Formula & Space group & Theory & Mean free path of electrons at 300 K in r2SCAN [nm] \\
\hline
NiTiP & Pnma & phonons alone in r2SCAN, at 300 K & 2.6 \\